{"formula": "ZrTiSi2", "sg": "Pmn21", "case": "+1% biaxial strain in the (010) plane", "xc": "GGA-PBE", "longest distance from Zr to its first shell of neighbours [Å]": 2.944, "strain normal to the (010) plane [%]": -0.819}
{"formula": "orthorhombic ordered PbHf₀.₈Zr₀.₂O₃", "sg": "Cmm2, no. 35", "case": "-1% isotropic strain within the (001) plane", "xc": "GGA-PBE", "longest distance from Zr to its first shell of neighbours [Å]": 2.314, "strain normal to the (001) plane [%]": 1.093}
{"formula": "orthorhombic NbZrSi₂", "sg": "Pmmm, no. 47", "case": "at 7.5 GPa", "xc": "GGA-PBEsol", "longest distance from Zr to its first shell of neighbours [Å]": 2.952, "change in volume [%]": -4.727}
{"formula": "monoclinic ZrCu", "sg": "Cm, no. 8", "case": "+2% isotropic strain within the (100) plane", "xc": "GGA-PBE", "longest distance from Zr to its first shell of neighbours [Å]": 3.473}
{"formula": "orthorhombic Zr₂HfMg", "sg": "Pmm2, no. 25", "case": "at 2 GPa", "xc": "GGA-PBEsol", "longest distance from Zr to its first shell of neighbours [Å]": 3.198, "change in volume [%]": -2.302}
{"formula": "Hf3Zr3N4", "sg": "C2/m", "case": "+3% uniaxial strain along [001]", "xc": "GGA-PBE", "longest distance from Zr to its first shell of neighbours [Å]": 2.336, "mean transverse strain [%]": -0.659}
{"formula": "monoclinic Zr₂N₂O", "sg": "P2₁/m, no. 11", "case": "-1.5% isotropic strain within the (001) plane", "xc": "GGA-PBE", "longest distance from Zr to its first shell of neighbours [Å]": 2.307, "strain normal to the (001) plane [%]": 1.396}
{"formula": "orthorhombic ordered Hf₀.₂₅Zr₀.₅Ti₀.₂₅O₂", "sg": "Amm2, no. 38", "xc": "GGA-PBE", "longest distance from Zr to its first shell of neighbours [Å]": 2.076}
{"formula": "orthorhombic ZrAs₂", "sg": "Pnma, no. 62", "xc": "r²SCAN", "longest distance from Zr to its first shell of neighbours [Å]": 2.977}
{"formula": "β-ZrSi", "sg": "Cmcm", "case": "-2.25% biaxial strain in the (010) plane", "xc": "GGA-PBE", "longest distance from Zr to its first shell of neighbours [Å]": 2.918, "strain normal to the (010) plane [%]": 0.939}
{"formula": "orthorhombic ZrSi₂", "sg": "Fddd, no. 70", "case": "-3% isotropic strain within the (001) plane", "xc": "GGA-PBEsol", "longest distance from Zr to its first shell of neighbours [Å]": 2.860, "strain normal to the (001) plane [%]": 0.829}
{"formula": "orthorhombic Ru₃VZr₂Si₃", "sg": "Amm2, no. 38", "xc": "GGA-PBEsol", "longest distance from Zr to its first shell of neighbours [Å]": 3.003}
{"formula": "monoclinic ZrCl₄", "sg": "P2/c, no. 13", "case": "-4.5% uniaxial deformation along [010]", "xc": "PBE+D3(BJ)", "longest distance from Zr to its first shell of neighbours [Å]": 2.660, "mean transverse strain [%]": 1.123}
{"formula": "NaLaZr2O6", "sg": "Imm2", "xc": "GGA-PBEsol", "longest distance from Zr to its first shell of neighbours [Å]": 2.127}
{"formula": "orthorhombic VZrSi₂", "sg": "Pmn2₁, no. 31", "xc": "LDA", "longest distance from Zr to its first shell of neighbours [Å]": 2.892}
{"formula": "orthorhombic VTi₂ZrSi₄", "sg": "Pmm2, no. 25", "case": "at 8 GPa", "xc": "GGA-PBEsol", "longest distance from Zr to its first shell of neighbours [Å]": 2.949, "change in volume [%]": -5.396}
{"formula": "ZrO2", "sg": "Pca21", "case": "-1.2% biaxial strain in the (100) plane", "xc": "GGA-PBE", "longest distance from Zr to its first shell of neighbours [Å]": 2.284, "strain normal to the (100) plane [%]": 0.809}
{"formula": "ZrTiV2N4", "sg": "P2/m", "case": "-2.4% biaxial strain in the (001) plane", "xc": "r²SCAN", "remark": "doubtful", "longest distance from Zr to its first shell of neighbours [Å]": 2.184, "strain normal to the (001) plane [%]": 1.965}
{"formula": "monoclinic ordered Zr₀.₂₅Ti₁.₇₅N", "sg": "Cm, no. 8", "case": "+1% isotropic strain within the (001) plane", "xc": "GGA-PBEsol", "longest distance from Zr to its first shell of neighbours [Å]": 2.191, "strain normal to the (001) plane [%]": -0.986}
{"formula": "ZrMo5N6", "sg": "C2/m", "case": "+3% biaxial strain in the (010) plane", "xc": "GGA-PBEsol", "longest distance from Zr to its first shell of neighbours [Å]": 2.285, "strain normal to the (010) plane [%]": -1.995}
{"formula": "Zr4AgCu", "sg": "C2/m", "case": "+0.75% uniaxial strain along [010]", "xc": "r²SCAN", "longest distance from Zr to its first shell of neighbours [Å]": 3.620, "mean transverse strain [%]": -0.253}
{"formula": "monoclinic TiZr₂Pb₃O₉", "sg": "Cm, no. 8", "case": "+2.25% uniaxial deformation along [001]", "xc": "GGA-PBE", "longest distance from Zr to its first shell of neighbours [Å]": 2.316, "mean transverse strain [%]": -0.593}
{"formula": "HfZrNi2Al2", "sg": "Amm2", "case": "+2% biaxial strain in the (001) plane", "xc": "GGA-PBEsol", "longest distance from Zr to its first shell of neighbours [Å]": 3.029, "strain normal to the (001) plane [%]": -1.793}
{"formula": "monoclinic ordered Zr₀.₅Ti₀.₅Si₀.₅Ge₀.₅", "sg": "Pm, no. 6", "case": "+0.75% isotropic strain within the (001) plane", "xc": "GGA-PBEsol", "longest distance from Zr to its first shell of neighbours [Å]": 2.906, "strain normal to the (001) plane [%]": -0.660}